{"compound": "V2MoN3", "space_group": "R32", "method": "PET-OMAD-S (machine-learned potential)", "E_form [eV atom⁻¹]": -1.18}
{"compound": "Mg4Ag3In", "space_group": "P4/mmm", "method": "PET-OMAD-S (machine-learned potential)", "remark": "without LO-TO splitting", "ω_max(Γ) [cm^-1]": 255}
{"compound": "MgZnO2", "space_group": "C2/c", "method": "HSE06 hybrid DFT", "remark": "doubtful: it includes the strain energy of another functional's geometry", "E_form [eV atom⁻¹]": -1.97}
{"compound": "ScCo3B2", "space_group": "P6/mmm", "system": "+3% [11-20] uniaxial strain, lateral dimensions fixed", "method": "MACE-MPA-0 (machine-learned potential)", "softest optical mode frequency at q = 0 (negative if unstable) [cm^-1]": 144.4}